First-principles data

- association complex formed by WO$_{2}$Cl$_{2}$ and AlI$_{3}$ in the gas phase before they exchange ligands to yield WO$_{2}$ClI and AlClI$_{2}$, singlet spin state: PBE0-D3(BJ)//ωB97X-D3(BJ) (remark: not checked against measurements) relative enthalpy at 298 K (vs. separated reactants) -104.9 kJ/mol
- reactant complex for WF$_{6}$ + Si(NH$_{2}$)(OSiH$_{3}$)$_{3}$ → W(NHSi(OSiH$_{3}$)$_{3}$)F$_{5}$ + HF in the gas phase, singlet; second reactant: a molecular model of an amino group on oxide; surface modeled: silicon oxynitride: PBE0-D3(BJ)//ωB97X-D3(BJ) (remark: not checked against measurements) relative enthalpy at 298 K (vs. separated reactants) -31.7 kJ/mol
- reactant complex of the gas-phase reaction HfCp2Cl2 + Si(O)(OSiH3)2 → Hf(OSi(OSiH3)2(cyclo[CHCHCHCHCH]))CpCl2, singlet; second reactant: a molecular model of a silanone, which is an Si=O; surface modeled: silica: PW6B95-D3(BJ)//ωB97X-D3(BJ) (remark: not checked against measurements) relative enthalpy at 298 K (vs. separated reactants) -81.8 kJ/mol
- entrance-channel complex of the gas-phase HfI$_{4}$ + CH$_{3}$ → HfI$_{3}$ + CH$_{3}$I abstraction, in the doublet electronic state: PW6B95-D3(BJ)//ωB97X-D3(BJ) (remark: not checked against measurements; strong spin-orbit coupling is left out) relative enthalpy at 298 K (vs. separated reactants) -21.0 kJ/mol
- the reactant complex of the gas-phase ligand exchange RhH(CO)4 + AlCl3 → RhCl(CO)4 + AlHCl2, singlet: PW6B95-D3(BJ)//ωB97X-D3(BJ) (remark: not checked against measurements) relative enthalpy at 298 K (vs. separated reactants) -62.5 kJ/mol
- product complex of the gas-phase silylation InCp + SiH4 → In(SiH3) + CpH, singlet spin state: PBE0-D3(BJ)//ωB97X-D3(BJ) (remark: not checked against measurements) relative enthalpy at 298 K (vs. separated reactants) 102.0 kJ/mol
- reactant complex for MoCl$_{5}$ + Si(NH$_{2}$)$_{4}$ → Mo(NHSi(NH$_{2}$)$_{3}$)Cl$_{4}$ + HCl in the gas phase, doublet; second reactant: a molecular model of an amino group; surface modeled: silicon nitride: PBE0-D3(BJ)//ωB97X-D3(BJ) (remark: not checked against measurements) relative enthalpy at 298 K (vs. separated reactants) -113.4 kJ/mol
- reactant complex of the gas-phase abstraction WH2Cp2 + Cl → WHCp2 + HCl, in the doublet electronic state: r2SCAN-D4//ωB97X-D3(BJ) (remark: not checked against measurements; strong spin-orbit coupling is left out) relative enthalpy at 298 K (vs. separated reactants) -171.0 kJ/mol
- the reactant complex of the gas-phase abstraction TiF4 + SiH3 → TiF3 + SiH3F, doublet: ωB97M-V//ωB97X-D3(BJ) (remark: not checked against measurements) relative enthalpy at 298 K (vs. separated reactants) -0.3 kJ/mol
- an intermediate of the gas-phase ligand exchange Ir(acac)(CO)2 + SiH(CH3)3 → IrH(CO)2 + Si(CH3)3(OC(CH3)(CHC(CH3)(O))), singlet, whose only reacting bonds are the old Ir-O and the new Ir-H; acac: acetylacetonate: ωB97M-V//ωB97X-D3(BJ) (remark: not checked against measurements) relative enthalpy at 298 K (vs. separated reactants) -40.7 kJ/mol
- intermediate of the gas-phase ligand exchange Ir(acac)(CO)2 + SiCl4 → IrCl(CO)2 + SiCl3OC(CH3)(CHC(CH3)(O)), singlet, with both the old and the new bonds; acac: acetylacetonate: r2SCAN-D4//ωB97X-D3(BJ) (remark: not checked against measurements) relative enthalpy at 298 K (vs. separated reactants) 53.4 kJ/mol